First-principles data

| formula | space group | case | functional | remark | result |
|---|---|---|---|---|---|
| LiCuGa₂Se₂S₂ | C2 | - | r2SCAN+D3(BJ)-ATM | - | hole conductivity effective mass (directional harmonic mean) 0.605 m_0; LiCuGa₂Se₄–LiCuGa₂S₄ mixing energy (I4̄2m endmembers as reference) 2.355 meV atom⁻¹ |
| AuInSb₂ | P4mm | - | HISS+SOC | - | computed band gap 0.00 eV |
| LaYTa₂O₈ | P2 | - | r2SCAN+D3(BJ) | - | computed band gap 4.50 eV |
| In₃AlP₂Sb₂ | Pmm2 | in the In₃AlP₂As₂ lattice | r2SCAN+SOC | - | computed smallest valence-to-conduction band gap at the same k-point 0.725 eV |
| KAg₂YCl₆ | R3̄ | in the KAg₂BiCl₆ lattice | hybrid DFT (HSE06) | - | computed band gap 4.71 eV |
| MgSn₂ | R3̄m | - | DFT-PBEsol | - | elastic stiffness coefficient c13 32.99 GPa; elastic stiffness coefficient c33 55.32 GPa; elastic stiffness coefficient c44 20.79 GPa; ν (Hill average) 0.321; longitudinal wave speed cL in a polycrystal 3.459 km/s; polycrystalline shear wave velocity 1.776 km/s |
| Al₄PtNi | Cmmm | - | DFT (r2SCAN) | without LO-TO splitting | highest-frequency Γ mode without LO–TO splitting 341 cm⁻¹ |
| NaAl₂S₃I | Cm | - | r2SCAN+rVV10 | - | cell volume per atom 26.0 A^3/atom |
| HgN₂ | C2/m | - | AM05 | - | electron effective mass m* 0.17 m_0 |
| ZrMn2B4 | Imm2 | - | WC | - | DOS within ~0.4 eV of EF 0.504 states/eV per atom; spin polarization P close to the Fermi level 25.33 %; maximum local spin moment 2.025 μ_B |
| In2GeS | I-42d | - | revPBE0 | - | computed band gap 1.18 eV |
| Mn₃ZnC | Pm3̄m | +1.2% equibiaxial strain in (110) | MACE-MPA-0 (machine-learned potential) | - | frequency of the lowest Γ-point optical mode (negative values denote imaginary frequencies) 140.8 cm⁻¹ |
| Fe₄PdPt₃ | I4/mmm | - | HSEsol | - | DOS within ~0.2 eV of EF 0.426 states/eV per atom; spin polarization P close to the Fermi level -51.58 %; maximum local spin moment 3.474 μ_B |
| YIn₂GaN₄ | P3m1 | - | MS0 | - | electron effective mass m* 0.13 m_0 |
| CsK3Au2Bi2 | Pm | - | mBEEF | - | cell volume per atom 39.4 A^3/atom |
| MoCuAl | Fmmm | - | hybrid DFT (HSE06) | without LO-TO splitting | highest-frequency Γ mode without LO–TO splitting 362 cm⁻¹ |